Calculated properties

Co2Ni5Pd2, film, in (100) orientation,, thickness t ≈ 10 Å (ordered-cell indices) | GGA-PBEsol | N(E) within ~0.2 eV of E_F 1.446 states/eV per atom | spin polarization around the Fermi energy -77.79 % | largest local spin magnetic moment μ_spin 2.092 Bohr magnetons
cubic hafnium(IV) nitride, neutral V_N center, 28-atom cell, N-rich growth conditions | optB88-vdW (remark: doubtful: it includes the strain energy of another functional's geometry) | defect formation enthalpy ΔH_f 4.04 eV